Simulation summary

crystal & space group & case & method & result \\
\hline
W2Mo2S7Se & Pm & neutral W-on-Mo antisite (next to 5 S and 1 Se), 24-atom cell & rev-vdW-DF2 & calculated largest gap near EF 0.875 eV; calculated energy gap between occupied and unoccupied states 0.875 eV \\
Cu2Co & Fm-3m, #225 & - & PBE & cell volume per atom 14.1 Å³ per atom \\
orthorhombic NiGe & Pnma, #62 & - & r2SCAN & electronic density of states near the Fermi level (within about 0.2 eV) 0.298 states/eV per atom \\
PtF4 & Fdd2 & (010) surface, 9.6 Å film & WC & work function Φ 8.19 eV \\